DFT results

When Fe on Si's site in alpha-quartz SiO2 (space group P3221) (net spin 5 μB at charge -1 and 4 μB at charge -2) is calculated with r2SCAN meta-GGA, the mass-weighted displacement ΔQ between the charge states (-1/-2) is 2.56 amu^½ Å and the largest displacement of an atom between the charge states (-1/-2) is 0.21 Å.

When the reaction [CH3O]* + RuCp2 → C5H5* + [CH3O]Ru(C5H5)* (RuCp2 = bis(cyclopentadienyl)ruthenium) at a full inhibitor layer of trimethoxy(propyl)silane (bound by Si(nPr)(OMe)3 → SiC5H13O2* + CH3O*; 1.7 per nm²), less one molecule per cell, on clean (100) surface of TiN (1.78 nm² supercell) is calculated with optB88-vdW//r2SCAN+rVV10 (remark: not checked against measurements; from a constrained structure, not a true saddle; the constraint may raise the top), the transition-state energy (relative to the separated reactants) is 2.65 eV and the activation barrier (from the adsorbed state) is 3.68 eV.

When Rh(CH2CHCCH2) adsorbed on Rh(111) is calculated with RPBE//rev-vdW-DF2 (remark: the same calculation in rev-vdW-DF2 missed its lab check), the formation energy (against Rh(s), CH4(g) and H2(g)) is 5.77 eV.

We ran PBEsol (partly with r2SCAN force constants) + T-matrix and Boltzmann transport on As replacing O in monoclinic Ga2O3 (1×10²⁰ cm⁻³ defects in charge state +1 on the threefold O site adjoining two tetrahedrally coordinated Ga, excluding scattering by free carriers) (remark: the same calculation in r2SCAN missed its lab check on dopants that give free carriers; the defect's scattering is probably a little low; the longest shear waves are probably too slow) and found that its mean phonon-defect scattering rate (1 THz) is 0.69 ns⁻¹.

We ran LAK on r2SCAN geometries on an O atom (bonded to 2 In and 1 Ga at 1.82 to 2.27 Å) in amorphous oxide of In and Ga in the atomic ratio 1:1 (sample 3, generated by quenching, no defect introduced) (remark: such values missed their lab check; a learned potential made the glass) and found that its quadrupole coupling C_Q of ¹⁷O is 5.53 MHz.

We ran r2SCAN ΔSCF on HSE06 geometries on an O atom (bonded to 1 Al at 1.85 Å and 2 Zr at 2.04 to 2.15 Å; 2.9 Å from the defect's centre; 1.7 Å into the amorphous ZrO2 from the interface) at an O vacancy (charge 0; 3.1 Å into the amorphous ZrO2 from the interface) in a stack of amorphous ZrO2/amorphous Al2O3 heterostructure (remark: atoms' shifts narrowly missed their lab check; one small model of the interface; includes a wider rearrangement of the stack) and found that its core-level O 1s binding-energy shift (relative to the same atom without the defect) is 0.26 eV.

We ran r2SCAN+rVV10 on single Sr atom on suspended single-layer 1H-MoS2 with one V_S in the top face (remark: this method missed its lab check; an electronic state is unsure) and found that its energy relative to the free atom (at the transition state for passing through) is 4.80 eV, its energy relative to bulk Sr (at the transition state for passing through) is 6.77 eV and its energy relative to an adatom on the pristine sheet (at the transition state for passing through) is 6.52 eV.

When the gas-phase dissociation Ta(OEt) → Ta + OEt is calculated with ωB97M-V//ωB97X-D3(BJ) (remark: not checked against measurements; includes a large, rough spin-orbit shift; an atom's spin-orbit lowering may be too small; a structure keeps a stray imaginary mode), the bond dissociation energy at 0 K is 4.21 eV.